Simulation summary

Calculations on a dilute Hf solute in Ti2CN (R-3m) with DFT (r2SCAN) yield a solution energy of Hf on the Ti site of -1.79 eV, an enthalpy of solution of Hf substituting for Ti at the solubility limit of 0.43 eV and a misfit volume of substitutional hafnium on the titanium sublattice of 5.2 Å3.